DFT results

[HSE06 ΔSCF on r²SCAN+rVV10 geometries] fluorinated wurtzite ZnO(10-10), with 11.9 F per nm², surface Zn atom (bonded to 2 F and O, and to 2 F of the adsorbate; 2.6 Å below the adsorbate-free surface's top heavy atom) beside reacted MoF6 (split into F5MoO (with O from the slab, on Zn) and F (on Zn)), coverage 0.75 per nm² (remark: its lab check passed, but had no case like this; the surface is metastable, as it has a lower form; its calibration, in a metal, may not carry over; other products may be lower): Zn 2p3/2 binding energy (referenced to the vacuum level of the adsorbate-free surface, calibrated to one measured line) = 1029.20 eV